Nb3Ag (space group Pm-3m)
functional: PBE+SOC
formation enthalpy: 0.25 eV per atom